DFT results

compound; system; functional; result
post-reaction complex of the ligand exchange WH₃Cl₂ + SiH₄ → WH₄Cl + SiH₃Cl in the gas phase; in the doublet electronic state; ωB97X-D3(BJ); "Si-Cl bond distance (bond that forms during the reaction) 2.07 Å; Mayer bond index of the Si-Cl bond that the reaction creates 1.10"
the product complex of the gas-phase ligand exchange Al(CH3)2Cl + SiH2I2 → Al(CH3)2I + SiH2ClI; singlet; ωB97X-D3(BJ); "Si-Cl bond distance (bond that forms during the reaction) 2.10 Å; Mayer bond index of the Si-Cl bond that the reaction creates 0.97"
gas-phase conversion of ScCl₃ to Sc(SiCl₃)Cl₂ via silylation by Si₂Cl₆ with release of SiCl₄; -; ωB97X-D3(BJ); "Si-Cl bond length in the second product (bond formed by the reaction) 2.02 Å; Mayer's bond order for the new silicon-chlorine bond in the second-listed product 1.25; charge on the silicon centre in the second product by Hirshfeld partitioning 0.34 e"
TS for the homogeneous vapor-phase exchange of ligands that converts NiCl₂ and SiH(CH₃)₃ into NiHCl and SiCl(CH₃)₃; triplet channel; ωB97X-D3(BJ); "length of the forming Si–Cl bond 2.47 Å; MBO of the forming Si–Cl bond 0.48"
the transition state of the gas-phase addition MoO2(acac)2 + SiH2Cl2 → MoO(SiH2ClO)(acac)2Cl; "singlet path; acac: acetylacetonate"; ωB97X-D3(BJ); "breaking Si–Cl bond length 2.40 Å; Mayer bond order for the Si-Cl bond being cleaved 0.60; length of the forming Mo–Cl bond 2.98 Å; MBO of the forming Mo–Cl bond 0.44; length of the forming Si–O bond 1.72 Å; MBO of the forming Si–O bond 0.82"